First-principles data

Task: estimate the r²SCAN+rVV10 result for Fm-3m LiCl(100) on I-42d CuInSe2(101).
Answer: W_sep 0.182 J/m2, shortest distance across the interface 2.66 angstrom and potential step due to the interface dipole -0.819 eV

Q: What does r²SCAN+rVV10 give for Fm-3m Li2S(110) on P-4m2 AlInP2(112) [zincblende (110)], fit 4?
A: The W_sep is 0.501 J/m2, the shortest distance across the interface is 2.37 angstrom and the potential step due to the interface dipole is -1.06 eV.

Q: What does r²SCAN+rVV10 give for Fm3̄m SrO(100)/R3m GeTe(112̄0)?
A: The W_sep is 0.366 J/m2, the shortest distance across the interface is 3.47 angstrom and the potential step due to the interface dipole is -0.644 eV.

Task: estimate the r²SCAN+rVV10 result for I4/mmm In(001)/Pnma Sb₂S₃(100) (remark: this method failed a lab check: work of separation).
Answer: W_sep 0.370 J/m2

Q: What does r²SCAN+rVV10 give for Pnma Ni₂Si(100)/P6₃/mmc Li₃As(101̄0), fit 3 (remark: this method failed a lab check: work of separation)?
A: The W_sep is 1.64 J/m2.

Q: What does r²SCAN+rVV10 give for Fm3̄m Pt(100)/P3̄m1 Sm₂O₂S(0001), fit 2 (remark: this method failed a lab check: work of separation)?
A: The W_sep is 1.65 J/m2.

Q: What does r²SCAN+rVV10 give for P6₃mc CdSe(101̄0)/Fm3̄m BaS(100)?
A: The W_sep is 0.593 J/m2, the shortest distance across the interface is 2.55 angstrom and the potential step due to the interface dipole is 1.91 eV.

Q: What does r²SCAN+rVV10 give for P3̄m1 MgBe₂N₂(0001)/P4₃2₁2 ZnP₂(001)?
A: The W_sep is 0.581 J/m2, the shortest distance across the interface is 2.16 angstrom and the potential step due to the interface dipole is -0.767 eV.

Q: What does r²SCAN+rVV10 give for P6₃/mmc Sm(0001)/Fm3̄m CaS(100) (remark: this method failed a lab check: work of separation)?
A: The W_sep is 1.00 J/m2.

Task: estimate the r²SCAN+rVV10 result for NiAl(110) on top of VC(110).
Answer: W_sep 3.86 J/m2, adhesion work (no more than twice the surface energy of the metal) 3.86 J/m2, contact angle θ 21.4 deg and interfacial distance 1.78 angstrom

Task: estimate the r²SCAN+rVV10 result for P4₂/mnm NiF₂(100)/P4₁2₁2 TeO₂(101).
Answer: W_sep 0.547 J/m2, shortest distance across the interface 2.06 angstrom and potential step due to the interface dipole 1.39 eV

Q: What does r²SCAN+rVV10 give for Fm3̄m AcH₂(110)/Fm3̄m LiF(100) (remark: this method failed a lab check: work of separation)?
A: The W_sep is 0.455 J/m2.

Q: What does r²SCAN+rVV10 give for Fm3̄m CaTe(100)/I4̄2d AgInSe₂(101)?
A: The W_sep is 0.381 J/m2, the shortest distance across the interface is 2.72 angstrom and the potential step due to the interface dipole is -0.998 eV.

Task: estimate the r²SCAN+rVV10 result for P4₂/mnm RuO₂(101)/P3̄m1 Ta₂C(011̄1).
Answer: W_sep 3.81 J/m2, shortest distance across the interface 1.89 angstrom and ΔΦ (RuO₂ relative to Ta₂C) 0.665 eV

Task: estimate the r²SCAN+rVV10 result for Fm3̄m Co(100)/Fm3̄m Ni(100), fit 2.
Answer: W_sep 5.70 J/m2, shortest distance across the interface 2.45 angstrom and ΔΦ (Co relative to Ni) -0.572 eV

Task: estimate the r²SCAN+rVV10 result for Pnma Li3PO4(100) on Pna21 ZnSiN2(100).
Answer: W_sep 2.00 J/m2, shortest distance across the interface 1.83 angstrom and potential step due to the interface dipole -2.60 eV

Q: What does r²SCAN+rVV10 give for La(001) on top of YOF(0001) (remark: this method failed a lab check: a work of adhesion's change between two substrates)?
A: The W_sep is 0.640 J/m2, the adhesion work (no more than twice the surface energy of the metal) is 0.639 J/m2 and the contact angle θ is 104 deg.

Task: estimate the r²SCAN+rVV10 result for Fm-3m CaF2(111) on R3m GeTe(11-20).
Answer: W_sep 0.256 J/m2, shortest distance across the interface 2.09 angstrom and potential step due to the interface dipole -0.551 eV

Task: estimate the r²SCAN+rVV10 result for Fm3̄m Au(111)/Pm3̄m NdCd(110).
Answer: W_sep 2.84 J/m2, shortest distance across the interface 2.83 angstrom and ΔΦ (Au relative to NdCd) 1.66 eV

Q: What does r²SCAN+rVV10 give for Fm3̄m LiF(100)/P4/nmm LaCuOSe(100), fit 2?
A: The W_sep is 0.480 J/m2, the shortest distance across the interface is 2.24 angstrom and the potential step due to the interface dipole is -0.216 eV.

Q: What does r²SCAN+rVV10 give for P42/mnm ZnF2(100) on I41/amd TiO2(101)?
A: The W_sep is 0.872 J/m2, the shortest distance across the interface is 1.88 angstrom and the potential step due to the interface dipole is 0.138 eV.

Task: estimate the r²SCAN+rVV10 result for I4/mmm Ba₂ZrO₄(001)/Fm3̄m SrS(100).
Answer: W_sep 1.24 J/m2, shortest distance across the interface 2.61 angstrom and potential step due to the interface dipole -1.63 eV

Task: estimate the r²SCAN+rVV10 result for Fm3̄m TiC(100)/Fm3̄m NaBr(100) (remark: this method failed a lab check: work of separation).
Answer: W_sep 0.322 J/m2

Q: What does r²SCAN+rVV10 give for P2₁/c TaON(100)/Ia3̄ Lu₂O₃(100)?
A: The W_sep is 1.83 J/m2, the shortest distance across the interface is 1.84 angstrom and the potential step due to the interface dipole is 0.231 eV.